Relaxed structures from a DFT study of interstitial H near the interface of amorphous Al2O3 on monolayer MoS2

They can include metastable forms and reference structures, such as a clean host or a free molecule. Learned potentials proposed many of the starting structures, and made any amorphous part.

A periodic cell (Al60H9Mo16O94S32, net moment 1 μB), relaxed in r2SCAN+rVV10:
211
Lattice="12.6898 0 0 0 10.9897 0 0 0 19.6064" pbc="T T T"
S 3.627 1.616 1.514
S 6.795 1.599 1.499
S 9.97 1.61 1.507
S 5.211 4.331 1.472
S 8.387 4.355 1.487
S 11.571 4.362 1.5
S 0.471 7.107 1.5
S 3.629 7.105 1.545
S 6.821 7.117 1.474
S 9.972 7.121 1.489
S 2.064 9.847 1.532
S 5.203 9.846 1.528
S 8.378 9.853 1.506
S 11.53 9.858 1.52
S 0.43 1.634 1.588
S 2.033 4.371 1.552
Mo 6.8 3.435 3.048
Mo 5.259 6.16 2.995
Mo 8.392 6.192 3.041
Mo 11.553 6.201 3.043
Mo 2.044 0.709 3.075
Mo 5.212 0.697 3.072
Mo 8.379 0.693 3.062
Mo 11.541 0.692 3.085
Mo 3.628 3.447 3.079
Mo 0.446 3.47 3.11
Mo 9.974 3.454 3.054
Mo 2.033 6.204 3.102
Mo 0.435 8.94 3.057
Mo 3.629 8.933 3.109
Mo 6.801 8.936 3.07
Mo 9.962 8.941 3.071
S 0.444 1.618 4.646
S 3.633 1.614 4.627
S 6.801 1.618 4.623
S 9.958 1.627 4.617
S 5.226 4.366 4.607
S 8.383 4.361 4.606
S 11.535 4.399 4.612
S 0.422 7.116 4.621
S 6.799 7.092 4.604
S 9.965 7.105 4.609
S 11.548 9.849 4.633
S 2.013 9.857 4.594
S 5.23 9.863 4.641
S 8.381 9.856 4.631
S 2.047 4.369 4.653
S 3.532 7.156 4.787
H 2.684 7.636 5.783
H 1.947 10.648 6.577
H 8.32 6.989 6.761
H 9.03 2.019 7.068
H 3.206 2.341 7.301
O 2.234 2.647 7.347
O 11.364 3.53 7.326
O 2.272 10.919 7.449
O 10.539 9.165 7.647
O 11.64 6.602 7.686
O 8.508 6.909 7.708
O 12.337 0.659 7.823
O 4.705 2.054 7.771
O 0.746 8.912 7.849
O 9.439 1.662 7.863
O 6.634 4.573 8.006
O 1.063 5.361 8.045
O 3.842 4.805 8.098
Al 11.992 4.911 8.109
Al 1.33 1.329 8.219
Al 11.235 2.045 8.165
Al 10.216 7.572 8.181
Al 11.988 9.89 8.21
Al 0.75 7.161 8.29
O 2.731 7.59 8.28
Al 5.239 3.621 8.395
O 4.537 9.904 8.432
Al 2.184 4.069 8.465
Al 2.518 9.396 8.466
Al 7.116 6.089 8.604
O 5.609 7.152 8.582
Al 5.146 0.627 8.689
Al 3.952 6.429 8.764
O 6.816 1.09 9.119
O 0.493 2.784 9.199
Al 8.531 1.419 9.393
Al 5.525 8.744 9.373
O 2.352 1.118 9.659
O 11.566 4.859 9.846
O 10.871 1.949 9.93
O 10.099 7.249 9.891
O 0.241 7.332 9.999
O 12.013 9.919 9.997
O 9.358 0.06 10.161
O 5.246 3.407 10.193
O 2.618 3.78 10.153
O 6.891 9.363 10.242
O 2.162 9.663 10.232
O 7.596 6.211 10.308
O 4.851 0.561 10.502
O 3.689 6.183 10.52
Al 1.608 2.401 10.646
O 8.012 2.59 10.634
Al 11.774 3.304 10.669
Al 11.526 6.431 10.748
Al 11.215 0.306 10.808
Al 6.193 1.943 10.86
O 4.653 8.581 10.895
Al 0.575 8.872 10.903
Al 3.121 0.162 10.952
Al 3.986 4.469 11.108
Al 8.232 10.122 11.089
Al 8.93 7.17 11.312
O 0.157 0.929 11.387
Al 3.421 7.575 11.642
O 0.486 3.262 11.832
Al 6.834 5.632 11.782
O 9.168 8.857 11.848
Al 5.628 9.966 11.754
O 7.054 0.197 11.997
O 10.553 3.558 12.023
O 2.608 1.689 12.139
Al 8.836 3.145 12.06
O 10.235 6.253 12.096
O 1.761 7.957 12.14
O 12.568 5.726 12.246
O 5.313 4.988 12.286
O 12.05 8.443 12.312
O 3.906 10.365 12.425
O 10.636 10.859 12.498
O 5.864 2.302 12.627
O 2.869 4.405 12.638
O 7.705 4.338 12.681
O 7.737 6.82 12.736
Al 0.751 1.559 12.911
Al 10.553 9.142 13.028
Al 1 4.454 13.09
Al 10.943 4.965 13.09
Al 0.46 7.194 13.132
O 8.82 1.829 13.203
O 6.208 9.043 13.193
O 4.011 7.15 13.322
Al 7.082 1.27 13.623
Al 3.208 2.728 13.617
Al 10.319 1.078 13.711
Al 6.084 3.841 13.691
O 1.415 0.054 13.797
Al 3.152 10.842 13.881
Al 3.383 5.616 14.021
O 12.003 1.574 14.085
O 1.477 2.879 14.134
Al 8.11 5.757 14.104
O 1.554 5.902 14.145
Al 4.917 8.411 14.176
O 12.181 4.372 14.305
O 9.639 4.829 14.311
O 4.335 3.91 14.487
O 9.468 8.677 14.471
O 3.747 1.316 14.662
O 12.095 7.178 14.665
O 6.878 2.642 14.825
O 6.557 5.279 14.806
Al 7.496 9.164 14.764
O 6.955 10.927 14.808
O 3.662 9.511 14.94
O 11.716 9.777 14.912
Al 0.261 10.978 15.107
O 9.781 0.46 15.22
Al 12.597 2.858 15.386
O 6.035 8.264 15.509
Al 0.064 5.67 15.663
O 8.468 6.601 15.718
O 3.646 5.896 15.818
Al 10.134 7.156 15.763
Al 9.918 4.374 16.036
Al 12.545 8.403 15.992
Al 10.041 9.826 16.029
O 10.811 2.846 16.229
O 1.15 9.66 16.221
O 0.512 1.322 16.263
Al 4.427 4.36 16.256
Al 4.093 1.462 16.415
O 11.016 5.7 16.4
O 8.257 9.648 16.437
O 0.685 4.144 16.478
Al 2.889 9.55 16.521
Al 7.033 2.78 16.592
Al 7.103 5.538 16.595
O 0.974 7.031 16.62
Al 7.079 0.046 16.653
Al 9.862 1.425 16.688
O 3.362 3.037 16.82
O 8.346 4.16 16.781
O 10.904 8.376 16.775
O 5.748 1.343 16.889
O 8.172 1.467 17.149
O 5.917 4.115 17.053
Al 2.646 6.643 17.121
O 3.024 0.224 17.209
Al 5.583 8.103 17.202
O 3.648 8.166 17.335
O 10.591 0.027 17.482
Al 1.976 3.845 17.622
Al 1.371 0.804 17.686
O 6.334 6.674 17.685
O 5.959 9.815 17.699
H 11.352 10.886 18.076
O 2.632 5.312 18.211
H 5.447 10.254 18.387
O 1.53 2.382 18.558
O 0.372 10.847 18.722
H 0.555 9.942 18.977
H 1.032 2.381 19.398

A periodic cell (Al60H9Mo16O94S32, charge -1), relaxed in r2SCAN+rVV10:
211
Lattice="12.6898 0 0 0 10.9897 0 0 0 19.6064" pbc="T T T"
S 5.106 4.422 1.421
S 6.722 7.221 1.425
S 3.524 1.702 1.484
S 6.684 1.688 1.469
S 9.862 1.71 1.485
S 1.925 4.483 1.517
S 8.28 4.454 1.455
S 11.46 4.468 1.475
S 0.366 7.214 1.495
S 3.5 7.212 1.495
S 9.864 7.224 1.463
S 1.963 9.933 1.541
S 5.092 9.932 1.501
S 8.271 9.954 1.478
S 11.424 9.961 1.505
S 0.319 1.735 1.565
Mo 5.138 6.272 2.908
Mo 5.101 0.788 3.043
Mo 8.269 0.793 3.034
Mo 3.535 3.545 3.03
Mo 6.687 3.535 3.007
Mo 9.863 3.557 3.026
Mo 8.275 6.294 3.004
Mo 11.438 6.304 3.022
Mo 6.699 9.018 3.031
Mo 9.851 9.044 3.048
Mo 1.936 0.815 3.053
Mo 11.431 0.795 3.068
Mo 0.334 3.577 3.079
Mo 1.943 6.328 3.1
Mo 0.317 9.042 3.054
Mo 3.518 8.99 3.111
S 0.339 1.728 4.623
S 3.533 1.721 4.592
S 6.685 1.721 4.59
S 9.842 1.732 4.593
S 1.951 4.462 4.616
S 5.11 4.502 4.553
S 8.264 4.464 4.567
S 11.424 4.5 4.588
S 0.307 7.217 4.61
S 6.652 7.176 4.562
S 9.841 7.206 4.586
S 1.905 9.961 4.582
S 5.129 9.951 4.614
S 8.262 9.951 4.6
S 11.428 9.956 4.62
S 3.356 7.289 4.862
H 2.378 7.838 5.725
H 2.01 10.644 6.576
H 8.374 6.954 6.767
H 9.044 1.805 7.008
H 3.216 2.318 7.299
O 11.41 3.5 7.331
O 2.25 2.628 7.366
O 2.298 10.9 7.469
O 11.675 6.569 7.711
O 8.545 6.88 7.719
O 10.567 9.136 7.682
O 12.361 0.631 7.838
O 9.461 1.598 7.85
O 4.736 2.037 7.79
O 0.774 8.886 7.879
O 6.678 4.548 8.025
Al 11.24 2.009 8.144
O 3.89 4.789 8.099
Al 12.03 4.875 8.125
O 1.1 5.337 8.067
Al 1.348 1.308 8.237
Al 10.251 7.537 8.198
Al 12.017 9.864 8.229
Al 0.786 7.134 8.308
O 2.759 7.569 8.333
Al 5.281 3.6 8.402
O 4.579 9.891 8.433
Al 2.242 4.062 8.458
Al 2.54 9.373 8.476
Al 7.154 6.067 8.614
O 5.652 7.133 8.583
Al 5.189 0.609 8.691
Al 3.997 6.413 8.765
O 6.859 1.066 9.129
O 0.509 2.751 9.235
Al 8.58 1.395 9.404
Al 5.565 8.728 9.364
O 2.371 1.099 9.675
O 10.856 1.924 9.908
O 11.602 4.814 9.864
O 10.129 7.206 9.909
O 0.265 7.301 10.018
O 12.042 9.896 10.02
O 2.666 3.762 10.145
O 9.385 0.023 10.182
O 5.295 3.396 10.207
O 6.926 9.338 10.249
O 2.186 9.648 10.245
O 7.619 6.181 10.325
O 4.884 0.551 10.504
O 3.748 6.152 10.525
O 8.049 2.56 10.648
Al 1.656 2.399 10.656
Al 11.822 3.239 10.664
Al 11.217 0.278 10.816
Al 11.56 6.385 10.762
Al 6.23 1.919 10.873
O 4.684 8.568 10.879
Al 0.602 8.842 10.916
Al 3.155 0.145 10.954
Al 4.029 4.441 11.115
Al 8.26 10.088 11.11
Al 8.962 7.129 11.328
O 0.124 0.948 11.4
Al 3.457 7.559 11.624
O 0.535 3.253 11.845
Al 6.86 5.593 11.802
Al 5.658 9.937 11.755
O 9.198 8.819 11.864
O 7.08 0.172 12.006
O 10.599 3.508 12.034
O 2.629 1.661 12.144
Al 8.874 3.116 12.072
O 10.269 6.209 12.113
O 1.798 7.93 12.138
O 5.335 4.96 12.327
O 12.606 5.701 12.269
O 12.091 8.417 12.34
O 3.938 10.336 12.416
O 10.654 10.822 12.517
O 5.886 2.279 12.643
O 2.917 4.356 12.633
O 7.737 4.303 12.687
O 7.771 6.785 12.749
Al 0.775 1.546 12.914
Al 10.586 9.106 13.044
Al 1.053 4.431 13.108
Al 10.987 4.918 13.1
Al 0.517 7.164 13.149
O 8.848 1.798 13.214
O 6.245 9.014 13.194
O 4.062 7.135 13.278
Al 7.108 1.244 13.634
Al 3.245 2.703 13.645
Al 10.347 1.05 13.724
Al 6.087 3.811 13.743
O 1.439 0.025 13.779
Al 3.177 10.798 13.87
Al 3.486 5.577 13.989
O 12.029 1.552 14.096
Al 8.153 5.71 14.106
O 1.63 5.863 14.148
O 1.509 2.848 14.152
Al 4.959 8.363 14.177
O 12.226 4.347 14.327
O 9.675 4.773 14.317
O 9.508 8.627 14.486
O 3.791 1.264 14.643
O 4.333 3.895 14.552
O 12.181 7.152 14.691
O 6.9 2.603 14.84
O 6.602 5.247 14.802
Al 7.534 9.136 14.769
O 6.995 10.896 14.816
O 3.708 9.475 14.932
O 11.735 9.754 14.939
Al 0.305 10.931 15.107
O 9.807 0.438 15.235
Al 12.618 2.819 15.399
O 6.081 8.242 15.513
Al 0.091 5.635 15.682
O 3.788 5.999 15.725
O 8.497 6.549 15.73
Al 10.141 7.136 15.799
Al 12.587 8.364 16.02
Al 10.088 9.806 16.045
Al 9.927 4.345 16.052
O 1.212 9.589 16.149
O 10.834 2.821 16.25
O 0.548 1.277 16.267
Al 4.137 1.405 16.39
Al 4.32 4.411 16.432
O 11.037 5.674 16.402
O 8.301 9.614 16.441
O 0.695 4.108 16.515
Al 2.933 9.521 16.514
Al 7.028 2.745 16.608
Al 7.097 5.487 16.587
Al 7.119 0.01 16.666
Al 9.885 1.396 16.708
O 1.026 6.961 16.67
O 3.348 2.92 16.791
O 8.349 4.12 16.79
O 10.942 8.343 16.794
O 5.78 1.294 16.895
O 5.898 4.081 17.041
Al 2.74 6.638 17.025
O 3.056 0.181 17.201
O 8.194 1.438 17.163
Al 5.626 8.075 17.206
O 3.696 8.153 17.34
O 10.614 10.984 17.495
Al 2.006 3.746 17.601
Al 1.416 0.775 17.693
O 6.347 6.63 17.679
O 6.01 9.775 17.716
O 2.977 5.15 17.913
H 11.385 10.829 18.077
H 5.546 10.185 18.456
O 1.552 2.341 18.588
O 0.377 10.746 18.601
H 0.658 10.154 19.302
H 1 2.343 19.4

A periodic cell (Al60H9Mo16O94S32, charge -1), relaxed in r2SCAN+rVV10:
211
Lattice="12.6898 0 0 0 10.9897 0 0 0 19.6064" pbc="T T T"
S 5.195 10.073 1.432
S 3.541 1.775 1.525
S 6.714 1.806 1.519
S 9.879 1.8 1.536
S 1.943 4.516 1.513
S 11.461 4.536 1.518
S 5.118 4.551 1.519
S 8.293 4.562 1.521
S 0.34 7.272 1.516
S 3.516 7.308 1.54
S 6.694 7.301 1.536
S 9.855 7.313 1.528
S 8.291 10.041 1.535
S 11.421 10.047 1.52
S 0.34 1.784 1.601
S 1.971 9.968 1.582
Mo 5.146 0.845 3.073
Mo 1.955 0.86 3.088
Mo 8.288 0.887 3.082
Mo 11.445 0.855 3.11
Mo 0.369 3.641 3.103
Mo 3.536 3.616 3.074
Mo 6.715 3.643 3.078
Mo 9.871 3.642 3.081
Mo 1.904 6.328 3.07
Mo 5.107 6.372 3.083
Mo 8.282 6.385 3.082
Mo 11.441 6.371 3.068
Mo 0.256 9.089 3.082
Mo 9.886 9.149 3.104
Mo 3.721 9.194 3.078
Mo 6.681 9.158 3.089
S 0.367 1.784 4.648
S 3.552 1.776 4.613
S 6.707 1.807 4.636
S 9.864 1.815 4.637
S 5.115 4.541 4.635
S 8.291 4.557 4.64
S 11.453 4.564 4.624
S 0.348 7.254 4.624
S 3.508 7.309 4.612
S 6.694 7.295 4.643
S 9.866 7.295 4.641
S 1.966 9.96 4.572
S 1.965 4.532 4.65
S 11.451 10.043 4.692
S 5.188 10.084 4.73
S 8.282 10.051 4.652
H 0.512 8.776 6.615
H 2.147 10.513 6.553
H 8.33 6.86 6.75
H 9.108 1.717 7.01
H 3.198 2.244 7.257
O 2.232 2.528 7.347
O 11.352 3.472 7.337
O 2.255 10.717 7.511
O 0.467 8.762 7.587
O 11.611 6.536 7.706
O 8.491 6.803 7.707
O 10.383 9.117 7.724
O 12.332 0.579 7.826
O 4.729 1.974 7.791
O 9.498 1.539 7.876
O 6.63 4.488 8.021
O 1.055 5.287 8.044
O 3.822 4.745 8.08
Al 11.97 4.85 8.097
Al 1.343 1.203 8.216
Al 11.266 1.993 8.168
Al 10.166 7.484 8.186
Al 11.821 9.874 8.213
Al 0.732 7.055 8.268
O 2.676 7.602 8.287
Al 5.225 3.559 8.382
Al 2.173 3.976 8.436
O 4.662 9.825 8.457
Al 7.112 5.999 8.604
O 5.603 7.076 8.572
Al 2.863 9.383 8.559
Al 5.241 0.579 8.692
Al 3.921 6.382 8.717
O 6.887 1.018 9.137
O 0.5 2.699 9.182
Al 8.598 1.357 9.412
Al 5.651 8.638 9.4
O 2.372 1.049 9.657
O 10.888 1.898 9.942
O 11.597 4.818 9.851
O 10.102 7.185 9.907
O 0.255 7.328 9.954
O 12.065 9.87 9.969
O 2.621 3.715 10.126
O 5.255 3.351 10.189
O 2.229 9.61 10.22
O 9.413 10.987 10.199
O 7.588 6.163 10.312
O 6.984 9.277 10.274
O 4.896 0.514 10.494
O 3.691 6.132 10.482
Al 1.615 2.337 10.631
O 8.048 2.534 10.642
Al 11.781 3.265 10.673
Al 11.251 0.248 10.826
Al 11.55 6.396 10.754
Al 6.229 1.908 10.865
O 4.708 8.526 10.877
Al 0.625 8.829 10.903
Al 3.169 0.16 10.978
Al 3.99 4.409 11.085
Al 8.298 10.063 11.143
Al 8.952 7.123 11.34
O 0.196 0.856 11.385
Al 3.466 7.521 11.617
O 0.5 3.2 11.824
Al 6.84 5.571 11.791
Al 5.669 9.904 11.777
O 9.23 8.799 11.902
O 7.089 0.129 12.019
O 10.57 3.518 12.025
O 2.634 1.639 12.125
Al 8.855 3.099 12.076
O 10.272 6.211 12.114
O 1.805 7.906 12.106
O 12.612 5.679 12.229
O 5.308 4.936 12.287
O 12.106 8.39 12.303
O 3.941 10.312 12.413
O 10.678 10.802 12.513
O 5.886 2.247 12.63
O 2.898 4.321 12.606
O 7.711 4.28 12.677
O 7.757 6.76 12.738
Al 0.777 1.507 12.911
Al 1.041 4.396 13.081
Al 10.969 4.917 13.1
Al 0.532 7.13 13.128
Al 10.634 9.089 13.097
O 8.844 1.773 13.207
O 6.231 8.975 13.21
O 4.059 7.1 13.267
Al 7.103 1.215 13.638
Al 3.238 2.674 13.634
Al 10.341 1.025 13.72
Al 6.069 3.784 13.734
O 1.444 10.987 13.774
Al 3.181 10.762 13.877
Al 3.477 5.54 13.975
O 12.02 1.533 14.069
O 1.498 2.817 14.128
Al 8.127 5.692 14.105
O 1.629 5.831 14.114
Al 4.947 8.317 14.197
O 12.215 4.325 14.301
O 9.65 4.756 14.304
O 4.315 3.87 14.531
O 9.497 8.583 14.506
O 3.79 1.236 14.629
O 12.194 7.122 14.656
O 6.889 2.58 14.828
O 6.572 5.227 14.784
Al 7.519 9.109 14.788
O 6.985 10.868 14.822
O 3.693 9.434 14.931
O 11.718 9.71 14.863
Al 0.299 10.88 15.093
O 9.801 0.405 15.224
Al 12.601 2.785 15.384
O 6.066 8.223 15.534
Al 0.071 5.602 15.666
O 3.774 5.977 15.705
O 8.457 6.522 15.733
Al 10.091 7.122 15.814
Al 9.902 4.32 16.039
Al 12.581 8.311 16
Al 10.073 9.781 16.046
O 1.191 9.541 16.106
O 0.523 1.235 16.247
O 10.814 2.796 16.222
Al 4.119 1.375 16.387
Al 4.284 4.39 16.445
O 11.011 5.658 16.372
O 8.293 9.589 16.448
O 0.675 4.074 16.495
Al 2.908 9.492 16.517
Al 7.008 2.713 16.601
Al 7.061 5.455 16.584
Al 9.873 1.369 16.701
O 1.009 6.916 16.654
Al 7.098 10.97 16.681
O 3.317 2.886 16.769
O 8.324 4.093 16.773
O 10.943 8.322 16.773
O 5.765 1.27 16.882
O 5.871 4.047 17.02
Al 2.725 6.609 17.012
O 3.023 0.157 17.172
O 8.183 1.41 17.151
Al 5.603 8.05 17.228
O 3.669 8.121 17.335
O 10.628 10.958 17.465
Al 1.979 3.709 17.597
Al 1.386 0.75 17.692
O 6.309 6.59 17.675
O 5.992 9.747 17.727
O 2.971 5.108 17.876
H 11.373 10.788 18.079
O 1.512 2.312 18.578
H 5.644 10.107 18.559
O 0.386 10.656 18.558
H 1.013 2.302 19.432
H 0.647 10.248 19.391

A periodic cell (Al60H9Mo16O94S32, net moment 1 μB), relaxed in r2SCAN+rVV10:
211
Lattice="12.6898 0 0 0 10.9897 0 0 0 19.6064" pbc="T T T"
S 11.361 4.452 1.45
S 9.732 7.248 1.443
S 3.436 1.741 1.502
S 6.594 1.732 1.482
S 9.769 1.718 1.485
S 1.828 4.491 1.542
S 4.999 4.481 1.49
S 8.171 4.476 1.465
S 0.267 7.232 1.516
S 3.421 7.22 1.507
S 6.578 7.231 1.482
S 1.86 9.964 1.531
S 5.013 9.972 1.495
S 8.181 9.973 1.486
S 11.345 9.971 1.515
S 0.233 1.751 1.564
Mo 8.177 0.814 3.041
Mo 6.594 3.564 3.04
Mo 9.765 3.566 3.022
Mo 8.172 6.312 3.02
Mo 11.307 6.296 2.951
Mo 1.851 0.833 3.06
Mo 5.019 0.818 3.051
Mo 11.345 0.81 3.07
Mo 0.243 3.587 3.092
Mo 3.429 3.568 3.069
Mo 1.853 6.325 3.094
Mo 5.016 6.306 3.055
Mo 3.449 9.049 3.066
Mo 0.247 9.062 3.076
Mo 6.602 9.058 3.05
Mo 9.764 9.06 3.053
S 0.249 1.74 4.631
S 3.445 1.73 4.608
S 6.602 1.737 4.606
S 9.754 1.75 4.595
S 1.844 4.482 4.643
S 5.025 4.475 4.618
S 8.185 4.483 4.585
S 11.324 4.529 4.572
S 3.457 7.225 4.631
S 6.61 7.223 4.604
S 9.773 7.215 4.572
S 1.847 9.983 4.58
S 5.029 9.981 4.618
S 8.183 9.977 4.611
S 11.338 9.976 4.625
S 0.338 7.288 4.747
H 1.139 7.85 5.741
H 2.014 10.608 6.593
H 8.432 6.897 6.769
H 9.126 1.925 7.057
H 3.266 2.31 7.314
O 11.45 3.5 7.323
O 2.294 2.615 7.363
O 2.345 10.877 7.465
O 11.712 6.574 7.709
O 8.581 6.858 7.726
O 10.608 9.129 7.66
O 12.41 0.621 7.837
O 4.766 2.016 7.787
O 9.525 1.626 7.88
O 0.812 8.869 7.862
O 6.692 4.538 8.022
O 3.904 4.766 8.122
Al 12.058 4.88 8.122
O 1.129 5.329 8.079
Al 1.401 1.288 8.233
Al 11.323 2.022 8.184
Al 10.284 7.538 8.202
Al 12.054 9.856 8.229
Al 0.836 7.123 8.346
O 2.785 7.553 8.339
Al 5.3 3.583 8.414
Al 2.248 4.032 8.486
Al 2.596 9.36 8.489
O 4.6 9.865 8.457
Al 7.18 6.052 8.622
O 5.672 7.114 8.604
Al 5.212 0.59 8.705
Al 4.016 6.391 8.786
O 6.883 1.051 9.13
O 0.546 2.743 9.211
Al 8.601 1.386 9.403
Al 5.589 8.704 9.397
O 2.416 1.086 9.675
O 10.931 1.919 9.947
O 11.622 4.827 9.859
O 10.158 7.222 9.912
O 0.297 7.303 10.035
O 12.076 9.886 10.014
O 9.42 0.025 10.179
O 5.305 3.369 10.211
O 2.672 3.74 10.175
O 7.656 6.176 10.327
O 6.954 9.325 10.267
O 2.221 9.635 10.253
O 4.915 0.527 10.518
O 3.754 6.141 10.543
O 8.072 2.554 10.647
Al 1.657 2.36 10.663
Al 11.823 3.277 10.691
Al 11.273 0.273 10.823
Al 11.58 6.398 10.769
Al 6.255 1.905 10.878
O 4.713 8.545 10.919
Al 0.636 8.847 10.932
Al 3.184 0.133 10.972
Al 4.042 4.428 11.128
Al 8.295 10.09 11.111
Al 8.986 7.142 11.335
O 0.218 0.896 11.4
Al 3.481 7.536 11.661
O 0.537 3.229 11.848
Al 6.888 5.597 11.799
Al 5.689 9.93 11.776
O 9.229 8.826 11.876
O 7.113 0.163 12.018
O 10.604 3.53 12.042
Al 8.888 3.114 12.076
O 10.29 6.223 12.116
O 2.663 1.655 12.158
O 1.822 7.924 12.161
O 5.368 4.95 12.307
O 12.621 5.694 12.265
O 12.113 8.419 12.339
O 3.967 10.336 12.446
O 10.694 10.83 12.514
O 5.921 2.267 12.645
O 7.758 4.305 12.699
O 2.923 4.37 12.658
O 7.788 6.788 12.754
Al 0.804 1.527 12.928
Al 1.052 4.421 13.108
Al 10.994 4.935 13.111
Al 10.616 9.115 13.062
O 8.871 1.799 13.22
Al 0.518 7.162 13.152
O 6.263 9.008 13.218
O 4.067 7.114 13.343
Al 7.135 1.237 13.643
Al 3.258 2.694 13.637
Al 10.369 1.048 13.726
Al 6.136 3.807 13.71
O 1.465 0.02 13.81
Al 3.202 10.809 13.898
Al 3.437 5.581 14.041
O 12.052 1.544 14.098
Al 8.159 5.726 14.124
O 1.526 2.846 14.152
O 1.608 5.868 14.163
Al 4.966 8.378 14.197
O 12.231 4.34 14.322
O 9.689 4.8 14.33
O 4.385 3.874 14.51
O 9.517 8.64 14.496
O 3.791 1.282 14.685
O 12.149 7.145 14.683
O 6.928 2.608 14.845
O 6.607 5.245 14.825
Al 7.543 9.131 14.784
O 7 10.895 14.829
O 11.76 9.743 14.919
O 3.71 9.48 14.96
Al 0.308 10.942 15.118
O 9.825 0.426 15.232
Al 12.643 2.826 15.4
O 6.082 8.231 15.532
Al 0.111 5.638 15.682
O 8.512 6.567 15.741
O 3.696 5.861 15.838
Al 10.176 7.127 15.785
Al 12.593 8.368 16.009
Al 9.964 4.343 16.055
Al 10.084 9.796 16.051
O 10.856 2.813 16.244
O 1.195 9.625 16.228
O 0.556 1.289 16.271
Al 4.47 4.324 16.28
Al 4.134 1.425 16.438
O 11.062 5.67 16.419
O 0.73 4.111 16.495
Al 2.932 9.517 16.539
O 8.301 9.614 16.457
Al 7.078 2.746 16.611
Al 7.149 5.504 16.615
O 1.022 6.997 16.64
Al 7.121 0.011 16.673
Al 9.903 1.392 16.701
O 3.405 3 16.846
O 8.393 4.126 16.802
O 10.953 8.346 16.792
O 5.789 1.308 16.909
O 5.962 4.081 17.074
Al 2.694 6.609 17.14
O 3.059 0.191 17.235
O 8.215 1.433 17.167
Al 5.629 8.069 17.224
O 3.694 8.134 17.354
O 10.623 10.983 17.498
Al 2.018 3.812 17.641
Al 1.404 0.776 17.7
O 6.38 6.639 17.706
O 6.004 9.78 17.723
H 11.404 10.859 18.074
O 2.685 5.275 18.227
H 5.487 10.219 18.409
O 1.555 2.353 18.578
O 0.354 10.832 18.699
H 0.551 9.958 19.036
H 0.985 2.369 19.371
